Calculations on CH2C(O)CHC(CH2)O* + O* -> CH2C(O)CHC(CH)O* + OH* on Mo (111) with harmonic transition-state theory on r2SCAN+rVV10//rev-vdW-DF2 (remark: the same calculation in rev-vdW-DF2 missed its lab check on barriers) yield a log₁₀(k1/s⁻¹), forward step, per site with θ = 1 for each adsorbed reactant, T = 200 °C of -1.1, a log₁₀(k1/s⁻¹), forward step, per site with θ = 1 for each adsorbed reactant, T = 300 °C of 1.4, a log₁₀(k1/s⁻¹), forward step, per site with θ = 1 for each adsorbed reactant, T = 400 °C of 3.2 and a log10 of the reverse rate constant in s⁻¹ at 300 °C, per site at unit coverages of 6.6.
With harmonic transition-state theory on RPBE//rev-vdW-DF2, we obtain for the reaction Ru(dmbd)(CO)3* → Ru(dmbd)(CO)2* + CO* on Ru(10-11) (dmbd: 2,3-dimethylbutadiene) (remark: it probably has a faster way to split) a base-10 logarithm of the forward reaction rate constant in s⁻¹ at 200 °C of 13.0, a base-10 logarithm of the forward reaction rate constant in s⁻¹ at 300 °C of 13.1, a base-10 logarithm of the forward reaction rate constant in s⁻¹ at 400 °C of 13.1, a log10 of the reverse rate constant in s⁻¹ at 300 °C, per site at unit coverages of 5.2 and a log10 of the reactive sticking coefficient at 300 °C of 0.0.
Calculations on the H-transfer step from adsorbed Rh(C2H5)Cl2 to the Rh(111) surface, Rh(C2H5)Cl2* → Rh(C2H4)Cl2* + H* with harmonic transition-state theory on optB88-vdW//rev-vdW-DF2 (remark: the same calculation in rev-vdW-DF2 missed its lab check on barriers) yield a base-10 logarithm of the forward reaction rate constant in s⁻¹ at 200 °C of 7.6, a base-10 logarithm of the forward reaction rate constant in s⁻¹ at 300 °C of 8.5, a base-10 logarithm of the forward reaction rate constant in s⁻¹ at 400 °C of 9.2 and a log10 of the reverse rate constant in s⁻¹ at 300 °C, per site at unit coverages of 5.0.